crystal & system & theory & remark & result \\
\hline
an adlayer of atomic Si on Si-terminated tetragonal WSi2(112) & 1.24 nm² cell & rev-vdW-DF2 & not checked against measurements; the surface itself rearranges & mean reaction energy per adsorbate for forming the adlayer from SiH$_4$(g) and H$_2$(g), at 7.2 nm⁻² -0.13 eV; mean reaction energy per adsorbate for forming the adlayer from SiH$_4$(g) and H$_2$(g), at 14.5 nm⁻² -0.06 eV; mean reaction energy per adsorbate for forming the adlayer from SiH$_4$(g) and H$_2$(g), at 16.9 nm⁻² -0.01 eV \\
CH adlayer on Si-terminated TaSi$_2$(10$\bar{1}$2) & 1.53 nm² surface supercell & RPBE//rev-vdW-DF2 & not checked against measurements & mean reaction energy per adsorbate for forming the adlayer from CH$_4$(g) and H$_2$(g), at 0.7 nm⁻² 1.11 eV; mean reaction energy per adsorbate for forming the adlayer from CH$_4$(g) and H$_2$(g), at 2.0 nm⁻² 1.13 eV; mean reaction energy per adsorbate for forming the adlayer from CH$_4$(g) and H$_2$(g), at 3.9 nm⁻² 1.28 eV; mean reaction energy per adsorbate for forming the adlayer from CH$_4$(g) and H$_2$(g), at 5.9 nm⁻² 1.43 eV \\
an adlayer of HfCp on Hf/N-terminated HfN(100) & 1.03 nm² cell & optB88-vdW//rev-vdW-DF2 & not checked against measurements; the program warned about an electronic state & integral formation energy per adsorbate at 4.9 nm⁻², Hf(s)/CH$_4$(g)/H$_2$(g) references 4.47 eV \\
an adlayer of Cp on Al-terminated Al3Ti(110) & 1.4 nm² cell & rev-vdW-DF2 & not checked against measurements; lies above a mixture of thinner and denser layers in rev-vdW-DF2 & mean reaction energy per adsorbate for forming the adlayer from CH$_4$(g) and H$_2$(g), at 5.0 nm⁻² 5.90 eV \\
adlayer of Me-amd on Si-terminated NiSi2(111) & 1.54 nm² cell, Me-amd: N,N'-dimethylacetamidinate & r2SCAN+rVV10//rev-vdW-DF2 & not checked against measurements; at best metastable in rev-vdW-DF2; a forced packing, past saturation & adlayer formation energy per adsorbate at 4.6 nm⁻², from CH$_4$(g), NH$_3$(g) and H$_2$(g) 4.74 eV \\
an adlayer of atomic C on Co(0001) & 0.85 nm² cell & r2SCAN+rVV10//rev-vdW-DF2 & not checked against measurements; lies above a mixture of thinner and denser layers in rev-vdW-DF2; its magnetic state may differ from rev-vdW-DF2's & mean reaction energy per adsorbate for forming the adlayer from CH$_4$(g) and H$_2$(g), at 4.7 nm⁻² 2.53 eV \\
an adlayer of atomic O on Al/Sc-terminated Al3Sc(111) & 1.16 nm² cell & rev-vdW-DF2 & not checked against measurements; lies above a mixture of thinner and denser layers in rev-vdW-DF2 & average formation energy per adsorbate with respect to O$_2$ gas, 3.4 adsorbates/nm² -4.67 eV; average formation energy per adsorbate with respect to O$_2$ gas, 6.9 adsorbates/nm² -4.69 eV; average formation energy per adsorbate with respect to O$_2$ gas, 10.3 adsorbates/nm² -4.75 eV \\
O adatom layer on the NiSi (010) facet with mixed nickel/silicon termination (axis convention b < a < c) & 1.16 nm² surface supercell & rev-vdW-DF2 & not checked against measurements & average formation energy per adsorbate with respect to O$_2$ gas, 0.9 adsorbates/nm² -3.66 eV; average formation energy per adsorbate with respect to O$_2$ gas, 3.5 adsorbates/nm² -3.65 eV \\
W(110) surface with a cyclopentadienyl adlayer & 1.78 nm² surface supercell & r2SCAN+rVV10//rev-vdW-DF2 & not checked against measurements & mean reaction energy per adsorbate for forming the adlayer from CH$_4$(g) and H$_2$(g), at 0.6 nm⁻² 3.96 eV; mean reaction energy per adsorbate for forming the adlayer from CH$_4$(g) and H$_2$(g), at 1.1 nm⁻² 4.00 eV; mean reaction energy per adsorbate for forming the adlayer from CH$_4$(g) and H$_2$(g), at 1.7 nm⁻² 4.02 eV; mean reaction energy per adsorbate for forming the adlayer from CH$_4$(g) and H$_2$(g), at 2.2 nm⁻² 4.02 eV; mean reaction energy per adsorbate for forming the adlayer from CH$_4$(g) and H$_2$(g), at 2.8 nm⁻² 4.06 eV; mean reaction energy per adsorbate for forming the adlayer from CH$_4$(g) and H$_2$(g), at 3.4 nm⁻² 4.22 eV \\
Mo/N-terminated (001) surface of β-phase Mo$_2$N with a layer of adsorbed Br atoms & 1.08 nm² surface supercell & rev-vdW-DF2 & not checked against measurements; lies above a mixture of thinner and denser layers in rev-vdW-DF2 & average formation energy per adsorbate with respect to Br$_2$ gas, 10.2 adsorbates/nm² -1.74 eV \\
oxygen adatom layer on the RhAl(110) surface exposing both aluminum and rhodium & 1.01 nm² surface supercell & RPBE//rev-vdW-DF2 & not checked against measurements & average formation energy per adsorbate with respect to O$_2$ gas, 1.0 adsorbates/nm² -2.49 eV; average formation energy per adsorbate with respect to O$_2$ gas, 4.0 adsorbates/nm² -2.65 eV; average formation energy per adsorbate with respect to O$_2$ gas, 5.9 adsorbates/nm² -2.59 eV; average formation energy per adsorbate with respect to O$_2$ gas, 7.9 adsorbates/nm² -2.55 eV \\
CHC adlayer on Al-terminated Al$_3$Ta(110) & 1.4 nm² surface supercell & optB88-vdW//rev-vdW-DF2 & not checked against measurements; the surface itself rearranges; lies above a mixture of thinner and denser layers in rev-vdW-DF2 & mean reaction energy per adsorbate for forming the adlayer from CH$_4$(g) and H$_2$(g), at 5.7 nm⁻² 3.14 eV \\